Simulation summary

1. bare W(110) versus amorphous SiO2 with 4.1 OH per nm², initial uptake of bis(cyclopentadienyl)dimethylhafnium after the inhibitor trimethoxy(propyl)silane (100 Pa; a layer with a one-molecule gap in each cell wherever it stays), precursor at 10 Pa: transition-state theory on r2SCAN+rVV10 (no better than guessing on published processes) (remark: this method missed its lab check on sticking probabilities; first steps on ideal surfaces, not a film's selectivity; one patch of a glass that a learned potential made; the slab has a lower form; this approach missed its lab check on selectivity) log10 of the uptake rate on W(110) over that on SiO2 (150 °C) 0.0